First-principles data

Calculations on a cobalt dopant on a hafnium site (Co_Hf) in HfZrO₄ [Pc, No. 7] (polar orthorhombic phase, Hf and Zr in alternate (001) planes, charge -2, spin 3/2, about C1 symmetry, nucleus: Co with 6 O at 2.08 to 2.28 Å, part of the defect and with the most spin) with r²SCAN on HSE06 geometries (remark: transition-metal guests' couplings missed their lab check; the orbital term is left out, and may be large; in a test radical the isotropic part was over 25% off the all-electron value) yield an isotropic ⁵⁹Co hyperfine coupling a of -146 MHz and an axial ⁵⁹Co hyperfine coupling b (A∥ = a + 2b) of -8.74 MHz.